Calculated properties

PBE0-D3(BJ)/SMD//B3LYP-D4 predicts that the aqueous etch step in which HF breaks the Si-N bond of SiF2-NH in silicon nitride modeled as the ring cluster SiF2NH(SiH2NH) (3 additional explicit water molecules, 1 M etchant, associative mechanism, second alternative to the lowest pathway found) (remark: this method missed its lab check; ωB97M-V's Si-N barriers are far below those from measured etch rates) has a largest free energy barrier at 25 °C measured from the reactants or any preceding minimum of 56.7 kJ/mol.
ωB97M-V/SMD//B3LYP-D4 predicts that Si–Si bond oxidation by H2O2 in the presence of NH3 in water (Si(SiH3)3-SiH3 cluster model of Si) (microsolvated by 3 additional waters, 1 M etchant with its components preassociated, oxidation via a stepwise route) (remark: this method missed its lab check) has a largest free energy barrier at 25 °C measured from the reactants or any preceding minimum of 76.2 kJ/mol and a log10 k (Eyring, per bond, k in s⁻¹, 25 °C, 1 M preassociated etchant) of -0.6.
PBE0-D3(BJ)/SMD//B3LYP-D4 predicts that the aqueous cleavage of the Si-C bond of SiH-CH2 at a corner of the cage Si4(CH2)6, whose other corners bear H (a cluster model of SiC) by water (3 further explicit waters, in pure water, an alternative to the lowest path found, direct path with no adduct) (remark: this method missed its lab check) has a largest free energy barrier at 25 °C measured from the reactants or any preceding minimum of 225.9 kJ/mol.
ωB97M-V/C-PCM//B3LYP-D4 predicts that the aqueous cleavage of the Ge-Si bond of GeH2(OH)-SiH3 (a cluster model of SiGe) by NH2O⁻ (3 further explicit waters, etchant at 1 mol/L, associative path) (remark: this method missed its lab check; ωB97M-V's barriers for Ge and SiGe are far above those from measured etch rates) has a largest free energy barrier at 25 °C measured from the reactants or any preceding minimum of 73.9 kJ/mol and a per-bond log10 TST rate (rate in s⁻¹) for 1 M etchant at T = 25 °C of -0.2.